First-principles data

- 2H-MoSe₂ (space group P6₃/mmc, hexagonal), arsenic replacing molybdenum: HSE06 (remark: this method missed its lab check) (0/-) charge transition level above the VBM 0.59 eV, (0/-) charge transition level below the CBM 0.82 eV
- formation of Mo(NH)* and (CH₃)₃CNH* from Mo((CH₃)₃CNH)(NH)* on the Mo/N-terminated (001) facet of β-phase Mo₂N: RPBE//rev-vdW-DF2 (remark: no saddle was found on the path) maximum energy along the proposed reaction path, relative to the adsorbed reactant 1.31 eV
- beta-Si₃N₄ (space group P6₃/m, hexagonal), oxygen replacing nitrogen, -1 charged defects on the threefold-axis N site (2c), phonon scattering by free carriers not included, mean over crystal directions: r²SCAN + T-matrix and Boltzmann transport (remark: this method missed its lab check on dopants that give free carriers; the defect's scattering is probably a little low; this method makes the pure crystal's conductivity far too high) lattice thermal conductivity (LTC) with 1 × 10^17 defects/cm^3 at T = 300 K 205 W/mK, phonon thermal conductivity at 300 K and a defect density of 1 × 10¹⁸ cm⁻³ 202 W/mK, 300 K lattice thermal conductivity at a defect density of 1E19 cm-3 182 W/mK, lattice heat conductivity for 1 × 10²⁰ defects per cubic centimetre at 300 K 113 W/mK, lattice thermal conductivity at 300 K for a defect concentration of 1 × 10²¹ cm⁻³ 48.3 W/mK
- Mo(110)-(2×1)-O (θ = 1/2, 3-fold hollow sites), Mo atom (bonded to 6 F) of intact adsorbed MoF6, 0.89 nm⁻² coverage: r²SCAN ΔSCF on r²SCAN+rVV10 geometries (remark: its lab check passed, but had no case like this; partly dissociated, with a bond stretched by over 18%; at best metastable, as a reacted form is lower; a bond of the surface opens; about the mean of a spin-split line; less sure for a transition metal in a compound) BE(Mo 3d5/2) relative to the Fermi edge with single-line experimental calibration 229.41 eV, molybdenum 3d5/2 core-electron binding energy shift (ΔCEBE) from the same level in the substrate 1.51 eV, initial-state part of BE(Mo 3d5/2) − BE(substrate Mo 3d5/2) 1.90 eV, ΔBE_final(Mo 3d5/2) vs. substrate peak -0.39 eV
- an isolated pair of neutral Na and Au atoms, lowest electronic state found: scalar-relativistic r²SCAN ε_HOMO(R = 0.6 Å) -6.38 eV, ε_HOMO(R = 0.7 Å) -5.36 eV, ε_HOMO(R = 0.8 Å) -4.62 eV, ε_HOMO(R = 0.9 Å) -3.92 eV, ε_HOMO(R = 1 Å) -3.52 eV, ε_HOMO(R = 1.1 Å) -3.30 eV
- non-crystalline In–Ga–Zn oxide with [In]:[Ga]:[Zn] = 1:1:2, O atom (bonded to 2 Ga and 1 Zn; to 1 In, 2 Ga and 1 Zn without the defect; 2.76 Å from the defect) at interstitial H (charge -1; as a hydroxyl; nearest metals Ga at 2.4 Å, In at 2.6 Å, Zn at 2.9 Å, Ga at 3.1 Å and Ga at 3.3 Å): r²SCAN (remark: not checked against measurements; a learned potential made the glass; metals trap two of the electrons, and in HSE06 such forms are almost never as stable as charge +1; includes a lasting rearrangement of the glass; without the cell's charged background, about 0.2 eV higher per unit of positive charge; with the core hole its sign may differ) initial-state ΔBE(O 1s) vs. the O mean in the defect-free film 0.24 eV, ΔEB(O 1s, initial state) with respect to the same site in the defect-free cell -0.54 eV
- gaseous SbH2(NMe2)⁻, doublet, anion of: (dimethylamido)dihydridoantimony: ωB97X-D3(BJ) (remark: the ion is at best metastable) zero point energy (ZPE) 2.498 eV
- H occupying an interstitial site at the coincidence-site-lattice (CSL) interface of tetragonal WSi₂(110) and WC-structured TaN(0001) with Ta termination, 1 solute per 0.71 nm², 4:9 surface unit cell match, twist angle 0.2°, TaN strain 3.1% and 2.3%: GGA-PBEsol (remark: the same calculation in r2SCAN missed its lab check; an idealized interface, with no sites tried inside the TaN; the conductor would break within itself first) change in Griffith work of interfacial separation per solute atom (Rice-Wang, negative if embrittling), solute on the WSi₂ fracture surface -0.51 eV